CsLiAgCl2I (P21) by GGA-PBEsol -> bulk modulus B 9 GPa
CaPdCuZn (R3m) by PET-MAD-S 1.6 (machine-learned potential) -> elastic modulus C$_{44}$ 19.00 GPa, ν (Hill average) 0.299, polycrystalline longitudinal elastic wave velocity v$_{l}$ 3.997 km s⁻¹, polycrystalline shear wave velocity 2.141 km s⁻¹, Debye temperature Θ$_{D}$ from the average sound velocity 265.1 K
ZrTaW$_{2}$Ge$_{2}$ (No. 99) by PET-OMat-S (machine-learned potential) -> V/N 17.3 Å^3/atom
La$_{3}$PAs$_{2}$ (No. 71) by vdW-DF-cx -> density of states within about 0.2 eV of the Fermi energy 0.097 states/eV per atom
CaScTeSe (No. 160) by PET-OMat-S (machine-learned potential) -> V/N 25.8 Å^3/atom
SrCaBi4O8 (Cm) by r²SCAN+D3(BJ) -> average distance from Sr to its 7 nearest neighbors 2.589 Å, average distance from Ca to its 7 nearest neighbors 2.526 Å
AuAl$_{3}$P$_{4}$ (No. 156) by GFN1-xTB (tight binding) -> elastic modulus C$_{44}$ 19.24 GPa, ν (Hill average) 0.355, polycrystalline longitudinal elastic wave velocity v$_{l}$ 5.191 km s⁻¹, polycrystalline shear wave velocity 2.463 km s⁻¹, Debye temperature Θ$_{D}$ from the average sound velocity 297.3 K
BeZnTe2 (Cm) by PET-OMAD-S (machine-learned potential) -> G$_{Hill}$ 30.39 GPa, E$_{VRH}$ 76.54 GPa, ω$_{max}$(Γ) of the simulation cell 471.8 cm-1, ν (Hill average) 0.259, polycrystalline longitudinal elastic wave velocity v$_{l}$ 4.127 km s⁻¹, polycrystalline shear wave velocity 2.352 km s⁻¹
Hg$_{2}$Zn$_{2}$STe$_{3}$ (No. 6) by GGA-PBEsol (remark: without LO-TO splitting) -> maximum zone-center phonon frequency (no LO-TO splitting) 241 cm-1
Cd5MgSSe5 (R3) by PET-MAD-S 1.6 (machine-learned potential) -> V/N 27.8 Å^3/atom
Cs1 Ga1 Se4 Zn2 (I222) by TM -> m$_{e}$* 0.26 m0
CsNaCd2As2 (P-3m1) by r²SCAN -> m$_{e}$* 0.09 m0
Cu2GeSSe2 (Cmc21), -1.2% biaxial strain in the (010) plane by r²SCAN -> lowest optical phonon frequency at Γ (imaginary shown as negative) 51.73 cm-1
Au$_{2}$AgInSb (No. 156) by HSE (remark: doubtful: it relaxed to a cell whose proportions differ from the given one's by over 8%) -> E$_{f}$ -0.03 eV per atom
RbBe$_{3}$ZnPAs$_{2}$ (No. 25) by GGA-PBEsol -> directional harmonic mean hole mass ⟨1/m$_{h}$*⟩⁻¹ 0.255 m0
MgGeN$_{2}$ (No. 122) by GLLB-SC -> m$_{e}$* 0.27 m0